Simulation summary

| Crystal | Symmetry | Functional | Theoretical minimum direct band gap [eV] | lab value |
|---|---|---|---|---|
| Sn₃N₄ | I4̄3d, cubic | DFT-PBE | 0.260 | Sn3N4 (γ, spinel, Fd-3m): band gap = 1.55 eV |